DFT results

## monoclinic hafnium oxide [#14], H$_{i}$-H$_{i}$ associate, total magnetic moment 0 μB for q = +2 and 1 μB for q = +1
HISS + one-dimensional multiphonon theory with HSE06 coupling results
remark: one charge is never the lowest (negative U); the pair isn't bound at some charges; from an extrapolated curve; near or past the s-wave limit, so it only shows fast capture; such values missed their lab check badly, and real capture can be far faster
electron capture cross section by direct multiphonon emission at 300 K for the defect in charge state +2: 1.3e-12 cm²

## diamond cubic Si [Fd-3m], Sc on Si's site, net spin 0 μB at charge +1 and 1 μB at charge 0, in a metastable form at charge 0
DD-r2SCAN + one-dimensional multiphonon theory with HSE06 coupling results
remark: it has rearranged away from the named sites; from an extrapolated curve; other routes probably dominate; such values missed their lab check badly, and real capture can be far faster
σ$_p$(T = 300 K) for direct multiphonon capture of a hole at a defect of charge 0: 2.3e-17 cm²

## monoclinic IGZO [#10], S$_{O}$, cation-ordered structure, O site coordinated by 1 Ga + 3 In, average distance 2.15 Å, total magnetic moment 1 μB for q = +1 and 0 μB for q = 0, metastable configuration for q = +1
HSE06 + one-dimensional multiphonon theory results
remark: one charge is never the lowest (negative U); from an extrapolated curve; near or past the s-wave limit, so it only shows fast capture; such values missed their lab check badly, and real capture can be far faster
σ$_p$(T = 300 K) for direct multiphonon capture of a hole at a defect of charge 0: 9.5e-15 cm²
σ$_p$(T = 150 K) for direct multiphonon capture of a hole at a defect of charge 0: 1.3e-14 cm²
σ$_p$(T = 450 K) for direct multiphonon capture of a hole at a defect of charge 0: 7.6e-15 cm²
hole capture coefficient C$_p$ at 300 K by direct multiphonon capture, initial charge state 0: 7.7e-08 cm³/s
activation energy of the hole capture cross section near 300 K for charge state 0: -0.01 eV

## wurtzite gallium nitride [#186], N$_{Ga}$, total magnetic moment 1 μB for q = +3 and 0 μB for q = +2
HISS + one-dimensional multiphonon theory with HSE06 coupling results
remark: the repulsion is overstated; such values missed their lab check badly, and real capture can be far faster
σ$_p$(T = 300 K) for direct multiphonon capture of a hole at a defect of charge +2: 1.2e-18 cm²

## β-silicon nitride [#176], Va$_{N}$-Va$_{Si}$ associate, N site with Si coordination number 3 and average bond distance 1.73 Å, supercell moment 1 μB for charge -2, 0 μB for charge -3
DD-r2SCAN + one-dimensional multiphonon theory with HSE06 coupling results
remark: one charge is never the lowest (negative U); from an extrapolated curve; other routes probably dominate; such values missed their lab check badly, and real capture can be far faster
σ$_p$(T = 300 K) for direct multiphonon capture of a hole at a defect of charge -3: 5.6e-23 cm²

## 4H-silicon carbide, Ag$_{Si}$, h configuration on the Si sublattice, M(q = -1) = 2 μ_B, M(q = -2) = 1 μ_B
HSE06 + one-dimensional multiphonon theory results
remark: the spin is unsure; from an extrapolated curve; other routes probably dominate; such values missed their lab check badly, and real capture can be far faster
electron capture cross section by direct multiphonon emission at 300 K for the defect in charge state -1: 1.1e-21 cm²
electron capture cross section by direct multiphonon emission at 150 K for the defect in charge state -1: 1.9e-22 cm²
electron capture cross section by direct multiphonon emission at 450 K for the defect in charge state -1: 4.2e-21 cm²
electron trapping coefficient at 300 K via direct multiphonon emission, trap charge state -1 prior to capture: 2.2e-14 cm³/s
E$_σ$ for electron capture near 300 K, initial charge state q = -1: 0.07 eV

## α-quartz silica [#154], Ag$_{i}$, total magnetization (μB): 1 for q = 0, 0 for q = -1, metastable minimum for q = -1
r2SCAN + one-dimensional multiphonon theory with HSE06 coupling results
remark: one charge is never the lowest (negative U); near or past the s-wave limit, so it only shows fast capture; such values missed their lab check badly, and real capture can be far faster
electron capture cross section by direct multiphonon emission at 300 K for the defect in charge state 0: 9.2e-14 cm²